First-principles data

tetragonal ordered Ga0.5Al0.5P0.25As0.75 (space group #115), neutral gallium vacancy, 32-atom supercell, +0.5% in-plane biaxial strain, (001)-oriented in the ordered crystal's frame, pure-element reservoirs
functional: LDA
remark: doubtful: it includes the strain energy of another functional's geometry
defect formation enthalpy ΔHf: 3.66 eV

B2 HfRu(110) surface, 6.9 Å slab
functional: PBE
average distance from each atom to its closest neighbor: 2.750 Å
slab thickness between the outermost nuclei: 4.562 Å
shortest interatomic distance d_min: 2.703 Å

Ba2AlSb (space group Amm2)
functional: PET-OMat-S (machine-learned potential)
G_VRH: 15.28 GPa
VRH-averaged elastic modulus E: 38.78 GPa
ν (Hill average): 0.269
polycrystalline longitudinal sound velocity: 3.241 km/s
vt (polycrystal): 1.823 km/s
Debye temperature from elastic wave velocities: 179.3 K

rutile magnesium difluoride(101) surface (space group #136), 10.3 Å slab
functional: LAK
electron affinity χ: 2.05 eV

monoclinic ordered Al0.75Ga0.25P0.875Sb0.125 (space group #8)
functional: SevenNet-0 (machine-learned potential)
incompressibility: 78 GPa

Ta3Nb2CrN6 (space group P3)
functional: PBE
remark: doubtful
maximum local spin moment: 1.206 Bohr magnetons

molybdic oxide-II (space group #11)
functional: rev-vdW-DF2
average layer spacing d_avg: 7.060 Å

cubic Cs2H6Mn (space group #225)
functional: PBEsol
remark: doubtful
maximum local spin moment: 2.344 Bohr magnetons